Calculated properties

Formula & Symmetry & Case & Method & Remark & Result & measured \\
\hline
AuAg₂In & #123 & - & LAK & - & computed electronic band gap 0.0 eV & - \\
TaPtCu4 & F-43m & - & r²SCAN & - & resistivity ρ at 300 K 48 μΩ-cm & - \\
AcZn₂PN₄ & #121 & - & GGA-PBEsol & - & K_0 161 GPa & - \\
BaSr₂Sc₃Sn₃H₃ & #155 & - & rev-vdW-DF2 & - & DOS near E_F (about ±0.4 eV) 0.489 states/eV per atom & - \\
CdZnGeSe₄ & #82 & -1.2% uniaxial strain along [100] & GGA-PBEsol & without LO-TO splitting & ω_max(Γ) 277 cm⁻¹ & - \\
Ca₂IrRhN₂ & #47 & on the lattice of Sr2IrRhN2 & HSE & - & DOS near E_F (about ±0.2 eV) 0.258 states/eV per atom & - \\
SnPb₃C₂Ge₂ & #25 & - & r2SCAN+SOC & - & volume 24 A^3/atom & - \\
La₄NiAl₃ & #25 & - & r²SCAN & - & volume 28 A^3/atom & - \\
PdP₂ & #15 & - & GGA-PBEsol & - & computed lowest direct bandgap 0.510 eV & - \\
Mg₂SeTe & #166 & - & PET-MAD-S 1.6+D3(BJ) (machine-learned potential) & - & lowest zone-center optical phonon frequency (negative if imaginary) 86.23 cm⁻¹; Tr(κ_L)/3 at room temperature 3.454 W/m-K; phonon thermal conductivity perpendicular to the c-axis at room temperature 3.369 W/m-K; κ_ph ∥ c at room temperature 3.625 W/m-K; isotopically pure lattice thermal conductivity κ_pure at room temperature, averaged over x, y and z 3.511 W/m-K & - \\
AuPt & Pmmn & - & GGA-PBEsol & - & volume 16 A^3/atom & - \\
rock-salt CsBr & - & - & PET-OMAD-S (machine-learned potential) & - & K_0 12 GPa & CsBr (phase not stated): bulk modulus 15.8 GPa (298 K, adiabatic, from single-crystal elastic constants, ultrasonic) \\
RbMgCl3 & Pm-3m & +1% biaxial strain in the (110) plane, other dimensions held & WC & - & strain-induced change in total energy 1.278 meV per atom; half-trace of the in-plane stress tensor (compression negative) 0.782 GPa & - \\
CoSiSO₂ & #26 & at 4 GPa & HISS & - & computed electronic band gap 3.7 eV & - \\
K2CaPbBr6 & R3 & - & PET-OMAD-S (machine-learned potential) & - & K_0 20 GPa & - \\
Cd4S3Se & I4/mmm & - & GGA-PBEsol & - & lowest zone-center optical phonon frequency (negative if imaginary) 48.38 cm⁻¹ & - \\
Ba₂PtAu & #38 & - & GGA-PBEsol & - & volume 30 A^3/atom & - \\
PtAgCu6 & P4/mmm & - & MACE-MPA-0 (machine-learned potential) & - & volume 13 A^3/atom & - \\
Cs₃Au₂Cl & #71 & - & GGA-PBEsol & - & volume 44 A^3/atom & - \\
Al₄NAs₂P & #160 & - & PET-OMat-S (machine-learned potential) & - & lowest zone-center optical phonon frequency (negative if imaginary) 59.80 cm⁻¹ & - \\
Sc₃Zn₂In & #123 & - & HSEsol & - & computed electronic band gap 0.0 eV & - \\
MgSnSeO₆ & #149 & - & r²SCAN & - & theoretical density 5.319 g/cc; average nearest-neighbor distance 1.879 Å; lattice parameter a 5.032 Å; lattice constant c 4.526 Å; average Mg-site bond length (6 nearest neighbors) 2.176 Å & - \\
HfPdCoSi2 & I-4m2 & - & PET-OMat-S (machine-learned potential) & - & lowest zone-center optical phonon frequency (negative if imaginary) 107.1 cm⁻¹ & - \\
Ga₃Al₂P₃As₂ & #44 & - & GFN1-xTB (tight binding) & - & Debye temperature Θ_D from the average sound velocity 357.9 K & - \\
BaTaRuAs₂ & #119 & - & HSE & - & computed electronic band gap 0.0 eV & - \\
TiIrPt₂ & #123 & - & GGA-PBEsol & - & DOS near E_F (about ±0.2 eV) 0.557 states/eV per atom; average v_F 4.122 10⁵ m/s; Voigt–Reuss–Hill shear modulus 157.6 GPa; VRH Young's modulus 400.1 GPa; C11 447.8 GPa; C12 209.7 GPa & - \\
KNa₂Au₃BiSb & #160 & - & LDA & - & volume 25 A^3/atom & - \\
InAl4P5 & I-4 & - & r²SCAN & - & lowest zone-center optical phonon frequency (negative if imaginary) 115.3 cm⁻¹; Tr(κ_L)/3 at room temperature 29.27 W/m-K; phonon thermal conductivity perpendicular to the c-axis at room temperature 29.83 W/m-K; κ_ph ∥ c at room temperature 28.15 W/m-K; isotopically pure lattice thermal conductivity κ_pure at room temperature, averaged over x, y and z 29.32 W/m-K & - \\
LiSbSe2 & R-3m & - & MS0 & - & volume 23 A^3/atom & - \\
MoWFe₆Si₄ & #139 & - & HSE & - & formation energy per atom 0.2 eV/atom & - \\
Zr₂CuZn₆ & #191 & - & PET-OMAD-S (machine-learned potential) & - & C44 31.89 GPa; ν_VRH 0.324; polycrystalline P-wave velocity 4.463 km s⁻¹; shear sound speed (polycrystalline) 2.278 km s⁻¹; Debye temperature Θ_D from the average sound velocity 305.6 K & - \\
ZnPdNiIn & #216 & - & LAK & - & volume 16 A^3/atom & - \\